First-principles data

r²SCAN+SOC predicts that Be$_{2}$Hg$_{4}$TeSe$_{5}$ (No. 8) (remark: doubtful: it includes the strain energy of another functional's geometry) has a ΔH$_{f}$ of -0.43 eV per atom.
r2SCAN gives Ba$_{2}$Rh (No. 225) (lattice parameters set to Sr$_{2}$Rh values) (remark: without LO-TO splitting) a highest Γ-point phonon frequency of 90 1/cm.
PET-OMAD-S (machine-learned potential) gives Pb$_{4}$CdSTe$_{4}$ (No. 166) ((0001) plane strained biaxially by +0.8%) a mean atomic volume of 30.6 Å3/atom.
MS2 gives AuIn2SnBi (P3m1) a calculated band-gap energy of 0.00 eV.
r2SCAN gives Ca$_{5}$Ag (No. 123) a lattice parameter along the a axis of 3.810 Å, a unit-cell parameter c of 15.19 Å, a density of 2.321 g/cc, a ⟨d$_{NN}$⟩ of 3.514 Å and an average distance between Ag and its 8 nearest neighbours of 3.217 Å.
HSE06 predicts that InSnBi (No. 216) has a calculated band-gap energy of 0.00 eV.
PBEsol predicts that TiMo$_{2}$AlC$_{2}$ MAX phase has an intrinsic resistivity at 300 K of 44.3 μΩ·cm.
PBEsol predicts that Sr$_{5}$Mg (No. 123) has a bulk modulus B$_{0}$ of 14 GPa.